* ordered Si0.5Sn0.5(0001) surface [P-6m2], slab thickness 13.9 Å, H-passivated: HSE06@PBE ionization energy 4.61 eV
* gold indium oxide (AuInO2) [R-3m], (10-10) slab, 4.8 Å thick film: GGA-PBEsol work function Φ 5.56 eV
* fluorite-type strontium fluoride: PBE0@PBE theoretical VBM–CBM gap 9.93 eV
* ordered BaSn2.5Ge0.5 [Amm2]: r2SCAN meta-GGA (remark: doubtful: it includes the strain energy of another functional's geometry) ΔH_f -0.40 eV atom⁻¹
* magnesium zinc oxide (Mg2ZnO3) [Immm], (001) slab, 9.1 Å thick film: r2SCAN meta-GGA ionization energy 4.45 eV
* Y2Si3N4O3 [P-421m]: PBEsol0 theoretical largest E_g near the Fermi energy 4.687 eV, theoretical energy separation between the highest filled and lowest empty states 4.687 eV
* WTiO4 [Imm2], (100) surface, 8.0 Å film: GGA-PBEsol conduction band minimum below the vacuum level 3.32 eV
* YLuSe2F2 [R-3m], Hf replacing Lu, 1/4 substitution: PBEsol0 theoretical largest E_g near the Fermi energy 2.048 eV, theoretical energy separation between the highest filled and lowest empty states 0.000 eV
* ordered Sc0.5Al0.5N(10-10) surface [R-3m], 4.4 Å thick film: RPBE ionization energy 3.29 eV
* ordered CsGaBr1.5Cl1.5 [Fmm2]: HSE06 hybrid DFT theoretical minimum direct energy gap 2.320 eV
* metallic rhodium (Rh), (110) surface slab, ≈13-Å-thick layer: GGA-PBEsol lattice constant a 2.672 angstrom, lattice parameter b 3.779 angstrom, mean NN distance 2.613 angstrom, thickness between the outermost atoms 11.80 angstrom
* WSiC2 [P3m1]: r2SCAN meta-GGA lattice constant a 3.094 angstrom, c 16.69 angstrom
* indium scandium nitride (InSc2N3) [Immm]: SevenNet-0 (machine-learned potential) ΔH_f -1.23 eV atom⁻¹
* ordered GeS0.5Se0.25Te0.25 [Pm], neutral Ge monovacancy (site 1 of 4), calculated in a cell of 32 atoms: GGA-PBEsol (remark: doubtful: the moment doesn't fit the electron count, so bands are partly filled on this k-mesh) total magnetization of the cell 0.666 μB, largest local magnetic moment (spin contribution) 0.128 μB
* ZrMoN2 [P-6m2], (11-20) surface, 7.5 Å film: GGA-PBEsol specific surface energy 1.86 J/m^2
* Pb3C2Ge [P3m1], neutral Pb monovacancy (next to 1 C), 24-atom cell, chemical potentials of the pure elements: PET-OMat-S (machine-learned potential) formation enthalpy -0.49 eV
* HfNb2Zr3C3N3(10-10) surface [P31m], 14.3 Å thick film: r2SCAN meta-GGA DOS within ~0.2 eV of E_F 0.350 states/eV per atom
* magnesium zinc oxide (MgZn2O3) [Cm]: SevenNet-l3i5 (machine-learned potential) average volume per atom 12.3 Å^3/atom
* WMo2S3Se3 [Cm], sheet, 2 layers: r²SCAN+D3(BJ) mean NN distance 2.438 angstrom, thickness between the outermost atoms 9.816 angstrom, mean spacing of neighbouring layers 6.415 angstrom
* L12 PdPt3: GGA-PBEsol average volume per atom 14.9 Å^3/atom
* γ-YDS(010) surface, 10.8 Å thick film: rev-vdW-DF2 ionization energy 6.61 eV
* ordered AlP0.5Sb0.5(010) surface [Cm], 6.2 Å thick film: GGA-PBE specific surface energy 0.66 J/m^2
* cadmium zinc chloride (Cd2ZnCl6) [C2/m], free-standing 2D crystal, 2L: DFT-LDA ionization energy 8.16 eV
* iron vanadium nitride (Fe2VN3) [P3m1], neutral vanadium monovacancy, 24-atom cell, chemical potentials of the pure elements: GGA-PBEsol (remark: doubtful) formation enthalpy 2.91 eV